First-principles data

PBE+D3 run on HgCdTe2 (P3m1, trigonal) finished: E_form = -0.2 eV atom⁻¹
PET-MAD-S 1.6+D3(BJ) (machine-learned potential) run on In2SeS (R3m, rhombohedral) finished: E_form = -0.7 eV atom⁻¹
PBE+D3(BJ) run on Sb2Te3 (R-3m, rhombohedral), freestanding sheet, 1L finished: E_form = 0.0 eV atom⁻¹
PBEsol run on VGe2Sb (R3m, rhombohedral) finished: E_form = 0.2 eV atom⁻¹
MACE-MPA-0 (machine-learned potential) run on ZnMg2O3 (C2/m, monoclinic) finished: E_form = -2.4 eV atom⁻¹
MACE-MPA-0 (machine-learned potential) run on TaVN2 (P-6) finished: E_form = -1.0 eV atom⁻¹
PET-OMat-S (machine-learned potential) run on NiFe2 (C2/m, monoclinic) finished: E_form = 0.0 eV atom⁻¹
r²SCAN run on MoWS4 (Cmmm, orthorhombic) finished: E_form = -0.5 eV atom⁻¹
SCAN run on MoSSe (P3m1), sheet, 1 layer (remark: doubtful: it includes the strain energy of another functional's geometry) finished: E_form = -0.8 eV atom⁻¹
LDA run on Bi4S3Te3 (C2/m, monoclinic) finished: E_form = -0.2 eV atom⁻¹
LDA run on Zn5S3Se2 (R3m) (remark: doubtful: it includes the strain energy of another functional's geometry) finished: E_form = -0.7 eV atom⁻¹
MACE-MPA-0 (machine-learned potential) run on ZnMgSiS4 (Imma, orthorhombic) finished: E_form = -0.7 eV atom⁻¹
PBE run on Al4PN2As (Amm2, orthorhombic) finished: E_form = -0.6 eV atom⁻¹
PET-OMAD-S+D3(BJ) (machine-learned potential) run on orthorhombic PbCsBr3 finished: E_form = -1.5 eV atom⁻¹
revPBE run on Ga5InP3As3 (Cm, monoclinic) (remark: doubtful: it includes the strain energy of another functional's geometry) finished: E_form = -0.3 eV atom⁻¹
PBE run on Zr2GeSi3 (C2/m, monoclinic) finished: E_form = -0.7 eV atom⁻¹
MACE-MPA-0 (machine-learned potential) run on Al3Th (P63/mmc, hexagonal) finished: E_form = -0.4 eV atom⁻¹; vs lab value: formation enthalpy -26.7 kcal/mol (298 K)
LAK run on Sn2Pt2S7Se (Cm) (remark: doubtful: it includes the strain energy of another functional's geometry) finished: E_form = -0.5 eV atom⁻¹
PBEsol run on Sn5GeN8 (Pm, monoclinic) (remark: doubtful) finished: E_form = 0.2 eV atom⁻¹
MACE-MPA-0 (machine-learned potential) run on MoTa2N3 (R32, rhombohedral) finished: E_form = -0.8 eV atom⁻¹
LDA run on AlBiS3 (P3m1, trigonal), freestanding sheet, 1L finished: E_form = -0.7 eV atom⁻¹
PET-MAD-S 1.6 (machine-learned potential) run on Cd2Y2RbKAs4 (Cm, monoclinic) finished: E_form = -0.9 eV atom⁻¹
r²SCAN run on Ni3Co4Fe7 (P4/mmm, tetragonal) (remark: doubtful: it includes the strain energy of another functional's geometry) finished: E_form = -0.1 eV atom⁻¹
LDA run on In3AlO6 (R3, rhombohedral) finished: E_form = -2.3 eV atom⁻¹
LDA run on AlGa4In3N8 (Pm, monoclinic) (remark: doubtful: it includes the strain energy of another functional's geometry) finished: E_form = -0.8 eV atom⁻¹
PET-OMat-S (machine-learned potential) run on CrTaSe4 (Pmn21) (remark: doubtful: it includes the strain energy of another functional's geometry) finished: E_form = -0.6 eV atom⁻¹
PBEsol+D3(BJ) run on GaIn2As3 (Cc, monoclinic) (remark: doubtful: it includes the strain energy of another functional's geometry) finished: E_form = -0.2 eV atom⁻¹
MACE-MPA-0 (machine-learned potential) run on Ni3Te2 (P21/m) finished: E_form = -0.2 eV atom⁻¹
PBE+D3(BJ) run on In3GaTe2Se2 (Cm), sheet, 1 layer finished: E_form = -0.3 eV atom⁻¹
MACE-MPA-0 (machine-learned potential) run on AlInSe3 (Cc, monoclinic) finished: E_form = -0.7 eV atom⁻¹
SCAN run on Co6Ni2Si3Ge (Pm) (remark: doubtful: it includes the strain energy of another functional's geometry) finished: E_form = -0.4 eV atom⁻¹
PET-OMat-S+D3(BJ) (machine-learned potential) run on BiSbSeTe2 (R3m, rhombohedral), freestanding sheet, 1L finished: E_form = -0.2 eV atom⁻¹